DFT results

elementary step CH3CH2I* + * → CH3CHI* + H* on Co(0001) by harmonic transition-state theory on RPBE//rev-vdW-DF2 (remark: the path may rise further; only an estimate, as no saddle converged; a reactant or product has no intact minimum; further bonds break past the saddle) => log10 of the forward rate constant in s⁻¹ at 200 °C 11.5, log10 of the forward rate constant in s⁻¹ at 300 °C 11.6, log10 of the forward rate constant in s⁻¹ at 400 °C 11.7, log₁₀ of the surface reaction probability per collision from the gas phase at 300 °C -3.6
Si2Cl6* → SiCl2SiCl3* + Cl* on the Ni-terminated (100) surface of δ-Ni2Si (b < a < c setting) with 1.9 CH2CHCH2/nm² preadsorbed, in-plane cell area 1.05 nm² by harmonic transition-state theory on r2SCAN+rVV10//rev-vdW-DF2 (remark: the same calculation in rev-vdW-DF2 missed its lab check on clean surfaces' barriers; the saddle is mainly another motion than the bond's breaking; may be too fast, as any rise to the separated fragments isn't counted) => log10 of the forward rate constant in s⁻¹ at 200 °C 9.4, log10 of the forward rate constant in s⁻¹ at 300 °C 9.9, log10 of the forward rate constant in s⁻¹ at 400 °C 10.3
the reaction SiH4* → SiH3* + H* on Si-terminated CoSi2(111) precovered with 2.7 Me-amd per nm², 1.49 nm² cell, Me-amd: N,N'-dimethylacetamidinate by harmonic transition-state theory on RPBE//rev-vdW-DF2 (remark: the layer rearranges into a lower form than its reference; the layer has a lower arrangement that the search missed; counts from the reactant's rearranged layer; the reactant is unbound in this method, so this means little) => log10 of the forward rate constant in s⁻¹ at 200 °C 0.2, log10 of the forward rate constant in s⁻¹ at 300 °C 2.2, log10 of the forward rate constant in s⁻¹ at 400 °C 3.6
the reaction SiH2OC(CH3)(CHC(CH3)(O))* → SiHOC(CH3)(CHC(CH3)(O))* + H* on Pt(111) by harmonic transition-state theory on optB88-vdW//rev-vdW-DF2 (remark: the same calculation in rev-vdW-DF2 missed its lab check on barriers; the saddle is mainly another motion than the bond's breaking) => log10 of the forward rate constant in s⁻¹ at 200 °C 11.7, log10 of the forward rate constant in s⁻¹ at 300 °C 11.9, log10 of the forward rate constant in s⁻¹ at 400 °C 12.1, log10 of the backward rate constant in site⁻¹ s⁻¹ at 300 °C and unit coverages 3.2
Cu(acac)2* → Cu(CH3C(O)CHC(CH2)O)(acac)* + H* on θ-CuAl2(001)-Al/C2H5 (2.7 C2H5 per nm²), 1.83 nm² cell, acac: acetylacetonate by harmonic transition-state theory on rev-vdW-DF2 (remark: this method missed its lab check on clean surfaces' barriers; the surface itself rearranges; it may split as it lands; may be too fast, as any rise to the separated fragments isn't counted) => log10 of the forward rate constant in s⁻¹ at 200 °C 3.4, log10 of the forward rate constant in s⁻¹ at 300 °C 5.1, log10 of the forward rate constant in s⁻¹ at 400 °C 6.3
reaction Ru(CO)4* + O* → Ru(CO)3* + CO2* on Ru(0001) precovered with 10.1 O per nm², in-plane cell area 1.59 nm² by harmonic transition-state theory on RPBE//rev-vdW-DF2 (remark: a ligand is bound by another atom than usual; the barrier may be too high, as the path starts above the reactants' lowest state; the barrier may be too low, as DFT didn't follow the whole path; DFT didn't follow the whole path; may be too fast, as any rise to the separated fragments isn't counted) => log10 of the forward reaction rate per site in s⁻¹ at unit coverages and 200 °C -8.5, log10 of the forward reaction rate per site in s⁻¹ at unit coverages and 300 °C -4.5, log10 of the forward reaction rate per site in s⁻¹ at unit coverages and 400 °C -1.7
the reaction MoOCl4* → MoCl4* + O* on Si-terminated tetragonal MoSi2(112) precovered with 6.5 Cl per nm², 1.24 nm² cell by harmonic transition-state theory on optB88-vdW//rev-vdW-DF2 (remark: the same calculation in rev-vdW-DF2 missed its lab check on clean surfaces' barriers; the surface itself rearranges; the layer rearranges into a higher form than its reference, and a lower one may exist; an adsorbed state may be short-lived; may include a further rebuilding of the surface; the barrier may be far too high, as the top wasn't joined to the reactant; no saddle, as the path falls straight to the products; may be too fast, as any rise to the separated fragments isn't counted) => log10 of the forward rate constant in s⁻¹ at 200 °C 4.1, log10 of the forward rate constant in s⁻¹ at 300 °C 5.2, log10 of the forward rate constant in s⁻¹ at 400 °C 6.0
Ir(CH2CHCH2)(CO)3(ads) → Ir(CH2CHCH)(CO)3(ads) + H(ads) on Ir(211) at a NH precoverage of 7.7 nm⁻², in-plane cell area 1.82 nm² by harmonic transition-state theory on RPBE//rev-vdW-DF2 (remark: an adsorbed state may be short-lived; it may split as it lands; the barrier may be far too high, as the path may not begin at the reactant's lowest pose; the barrier may be far too high, as the top wasn't joined to the reactant; no saddle, as the path falls straight to the products; may be too fast, as any rise to the separated fragments isn't counted; further bonds break past the saddle) => log10 of the forward rate constant in s⁻¹ at 200 °C 1.3, log10 of the forward rate constant in s⁻¹ at 300 °C 3.4, log10 of the forward rate constant in s⁻¹ at 400 °C 4.8